orthorhombic Hf6YLa7 (Amm2, no. 38) was studied in HSE, where its electronic density of states near the Fermi level (within about 0.4 eV) equals 1.013 states/eV per atom and its energy of mixing ΔE_mix (reference states: Y4Hf3 and La4Hf3, both in space group I4/mmm) equals -3.141 meV atom⁻¹.